DFT results

[PBEsol] 4H-silicon carbide, substitutional Mn impurity at the Si site (Mn_Si), 4H polytype, quasi-cubic Si site, q = -2, spin moment 5 μ_B: nearest-neighbor Mn–C distance (4 C atoms) = 2.02 Å, k_stretch(Mn–C) for the 4 nearest C atoms = 8.2 eV/Å²
[TASK on r2SCAN geometries] 4H-SiC (P63mc) at a substitutional Ge doping level of 3.8×10²⁰/cm³ (0.781% of Si lattice sites), charge-neutral periodic doping, hexagonal site bonded to 4 carbon atoms, cell fixed to the undoped r2SCAN lattice, dopant site symmetry 3m, no spin-orbit interaction (remark: the same calculation in HSE06 missed its lab check; another form is close in energy, and other methods may prefer it): computed shift in bandgap energy from the undoped to the doped crystal (host-like band edges) = 0.003 eV
[r2SCAN+rVV10] hydroxylated monoclinic HfO2(001), with 7.6 bridging OH per nm², etch step *Hf + *OH + HF(g) + H2O(g) → *Hf-F + H2O(g) + H2O(g) (HF turning OH into H2O, with H2O as the proton's relay), 1.06 nm² cell (remark: not checked against measurements; a better way to the gas may need less; a lower path may exist; the barrier may be largely the molecule's release from another site): max_(i<j) (E_j − E_i) along the reaction path, including desorption = 1.98 eV
[scalar-relativistic PBE0] an isolated pair of neutral Sc and Ti atoms, lowest electronic state found, relative to the separate atoms (remark: not checked against measurements): interaction potential at an internuclear distance of 0.5 Å = 920.0 eV, interaction potential at an internuclear distance of 0.6 Å = 537.2 eV, interaction potential at an internuclear distance of 0.7 Å = 305.2 eV, interaction potential at an internuclear distance of 0.8 Å = 177.8 eV, interaction potential at an internuclear distance of 0.9 Å = 111.9 eV, interaction potential at an internuclear distance of 1 Å = 71.46 eV
[r2SCAN+rVV10] unsupported ultrathin film of rutile-phase GeO₂ (P42/mnm) consisting of 6 cation planes parallel to (101), 2×1 surface unit cell, area 46 Å², H₂O adsorbed on both sides, 1 on each (remark: not checked against measurements): interlayer spacing between cation layers 1 and 2 (numbered from the surface, averaged over both faces) = 2.386 Å, interlayer spacing between cation layers 2 and 3 (numbered from the surface, averaged over both faces) = 2.418 Å, interlayer spacing between cation layers 3 and 4 (numbered from the surface, averaged over both faces) = 2.404 Å
[r2SCAN+rVV10] trisilylamine adsorbed on bare MgO(100), molecularly adsorbed at 0.71 per nm² (remark: at best metastable, as a reacted form is lower in r2SCAN+rVV10): shortest bond from adsorbate N to surface Mg = 2.43 Å, shortest bond from adsorbate Si to surface O = 1.70 Å, largest change in Si-N bond length on adsorption = 0.092 Å, largest change in Si-H bond length on adsorption = 0.077 Å
[rev-vdW-DF2 on r2SCAN+rVV10 geometries] one Rh atom on free-standing monolayer 1H-MoTe2 with two Te vacancies, one in each face and as close as they can be (remark: not checked against measurements; a trap on the path costs more to leave; leaving the opening costs more): energy barrier for passing through the monolayer from the landing site = 0.19 eV
[r2SCAN+rVV10] free-standing (001) slab of monoclinic (P21/c) ZrO₂ with 6 cation layers, surface loading of 1 HCl for every 27 Å² of each face (remark: not checked against measurements; sensitive to the arrangement of H): mean M–(μ_4-O) bond distance on the face with the higher vacuum energy level = 2.21 Å, average Bader charge of O bonded to 4 cations at the surface with the higher vacuum level = -1.36 e, average bond length of OH bonded to 2 cations on the surface with the higher vacuum level = 2.15 Å, average partial charge (Bader) on OH attached to 2 cations on the face where the vacuum level is higher = -0.68 e
[r2SCAN-D4//ωB97X-D3(BJ)] gas-phase dissociation NiCpH → NiCp + H (remark: not checked against measurements): D_0 = 3.13 eV
[r2SCAN+rVV10] bare W(110) slab, reaction AlEt3 → AlEt2* + Et* (AlEt3 = triethylaluminium) at a full inhibitor layer of aniline (bound by aniline → C6H6N* + ½ H2; 2.0 per nm²), 1.48 nm² supercell (remark: not checked against measurements): ΔE_TS (vs. separated reactants) = -1.70 eV, E_TS − E_IS, with the adsorbed state as initial state (IS) = 0.38 eV, change in transition-state energy on inhibition, inhibited minus uninhibited, most favourable site on each surface = 1.02 eV, energy change of reaction from isolated reactants to adsorbed products = -2.80 eV
[PBEsol + Landauer transport] Si in the Σ = 5 (210) symmetric tilt boundary of fcc Rh, tilt axis [001], on Rh sites, solute coverage 6.19 atoms/nm² (remark: the same calculation in r2SCAN missed its lab check on pure metals' clean boundaries; the solute changed the boundary's structure; may not be converged): ΔRA relative to the clean boundary = 0.177 fΩ m², area-specific resistance = 0.494 fΩ m², R̄ = 53.7 %, ballistic Landauer conductance per unit area = 1.086 ×10¹⁵ S/m²
[G0W0@PBEsol on r2SCAN+rVV10 geometries] rutile-type TiO₂, coherently strained (001) film, biaxial ε_∥ = -1%, P42/mnm symmetry (remark: not checked against measurements): computed VBM–CBM gap = 3.58 eV
[r2SCAN] amorphous Ga₂O₃, Ga atom (bonded to 4 O; to 5 O without the defect; 3.52 Å from the defect) at an O vacancy (charge 0; the missing O was bonded to 2 Ga; nearest metals Ga at 1.3 Å, Ga at 1.6 Å, Ga at 3.0 Å, Ga at 3.5 Å and Ga at 3.7 Å) (remark: such values missed their lab check; a learned potential made the glass; includes a lasting rearrangement of the glass): ⁷¹Ga quadrupolar coupling constant C_Q = 16.1 MHz, EFG asymmetry parameter η = 0.13
[ωB97M-V//ωB97X-D3(BJ)] dissociation of gas-phase WCl⁺ into W⁺ and Cl (remark: not checked against measurements; includes a large, rough spin-orbit shift): dissociation energy (T = 0 K) = 3.95 eV
[PBEsol on HSE06 geometries] alpha-quartz SiO2 in P3221, B on Si's site next to interstitial Cu, charge -1, spin 1/2, about C2 symmetry, nucleus: Si with 4 O at 1.65 to 1.71 Å and 1 Cu at 2.34 Å, 2.34 Å from the atom with the most spin (remark: this charge is never the stable one; the isotropic part lacks core polarization): isotropic hyperfine interaction with the ²⁹Si nucleus = -246 MHz, axial component b of the ²⁹Si hyperfine tensor (A∥ = a + 2b) = -16.6 MHz
[ωB97M-V/C-PCM//B3LYP-D4] NH₃-assisted hydrolysis of the Ti–O bond in the TiO₂ cluster model Ti(OH)₃-OTi(OH)₃ in aqueous solution, hydrolysis reaction, 3 additional explicit waters, etchant concentration 1 mol/L (remark: this method missed its lab check; the change with temperature is unreliable; the metal has fewer neighbors than in many solids, so may react far more easily than its film; the metal may hold too few waters; ωB97M-V's barriers on metals are below measured ones; forms with a further bridge, which can be much lower, were left out): log10 k (Eyring, per bond, k in s⁻¹, 80 °C, 1 M etchant) = 6.1
[LAK on r2SCAN geometries] amorphous oxide of In and Zn in the atomic ratio 1:1, O atom (bonded to 2 In and 2 Zn at 1.98 to 2.11 Å), pristine structure from quench run 2 (remark: such values missed their lab check; a learned potential made the glass): nuclear quadrupole coupling constant C_Q of ¹⁷O = 2.21 MHz
[HSE06 (partly with r2SCAN force constants) + T-matrix and Boltzmann transport] α-Al2O3 in R-3c, In on Al's site, charge -2, In relaxed off the site, no free-carrier scattering, 1e20 defects/cm³, averaged over directions (remark: the same calculation in r2SCAN missed its lab check on dopants that give free carriers; the defect's scattering is probably a little low; may not be converged in the phonon mesh): phonon thermal conductivity degradation (T = 300 K) = 35 %, Δ(1/κ) at 300 K = 15 m K/kW
[transition-state theory with Eckart tunneling on r2SCAN-D4//ωB97X-D3(BJ)] the gas-phase reaction Si(CH3)2(N(CH3)2)2 + SiF(OSiH3)3 → SiF(CH3)2(N(CH3)2) + Si(OSiH3)3(N(CH3)2), second reactant: a molecular model of a fluoride; surface modeled: silica (remark: not checked against measurements): log₁₀ of the second-order rate constant (cm³ molecule⁻¹ s⁻¹) in the infinite-pressure limit at 100 °C = -27.8, log₁₀ of the second-order rate constant (cm³ molecule⁻¹ s⁻¹) in the infinite-pressure limit at 200 °C = -25.7, log₁₀ of the second-order rate constant (cm³ molecule⁻¹ s⁻¹) in the infinite-pressure limit at 300 °C = -24.3, log₁₀ of the second-order rate constant (cm³ molecule⁻¹ s⁻¹) in the infinite-pressure limit at 400 °C = -23.3
[HSE06] ordered Hf₀.₅Zr₀.₅O₂ in Pc, no. 7, F–H complex (F_O–Hᵢ), polar orthorhombic phase, Hf and Zr in alternate (001) planes, charge +1, spin 1/2, on the O site with 1 Hf and 2 Zr at a mean 2.11 Å, about C1 symmetry, nucleus: O with 2 Zr at 2.02 to 2.22 Å and 1 Hf at 2.08 Å, 2.22 Å from the atom with the most spin (remark: this charge is never the stable one): ¹⁷O A-tensor eigenvalue of smallest magnitude = -1.22 MHz, ¹⁷O A-tensor eigenvalue of intermediate magnitude = -1.66 MHz, ¹⁷O HFC principal value A_ii (greatest in magnitude) = -13.0 MHz, A_iso^core(¹⁷O) = 2.25 MHz
[RPBE//rev-vdW-DF2] the reaction Ti(NH)I2* + H* → Ti(NH)I* + HI* on N/Ti-terminated TiN(100) (remark: only an estimate, as no saddle converged): reaction barrier referenced to the separately adsorbed reactants = 2.02 eV
[HSE06] SrPt₃Al₂ in P6/mmm, no. 191, crystal structure from r2SCAN: specific Sharvin conductance, (0001) plane = 0.739 ×10¹⁵ S/m², specific Sharvin conductance, (10-10) plane = 0.247 ×10¹⁵ S/m², specific Sharvin conductance, (11-20) plane = 0.260 ×10¹⁵ S/m², specific Sharvin conductance, (10-11) plane = 0.623 ×10¹⁵ S/m²
[LDA] Ta:ZrO₂, monoclinic P21/c, with Ta on 12.5% and compensating vacancies on 3.12% of the cation sites, zero pressure, one Zr₂₇Ta₄O₆₄ SQS (remark: not checked against measurements): energy relative to the polar orthorhombic Pca2_1 phase = -39.3 meV per formula unit
[ωB97M-V/SMD//B3LYP-D4 with no outer waters] aqueous conversion of [Ni(SO4)(OH)(H2O)4]⁻ (octahedral, triplet, ligand bound by 1 sulfuryl O) to [Ni(SO4)(OH)(H2O)3]⁻ (square pyramidal, triplet, ligand bound by 1 sulfuryl O), balanced by liquid water; ligand, in any protonation state: sulfate (remark: not checked against measurements): standard free energy change ΔG° at 25 °C = 7.1 kJ/mol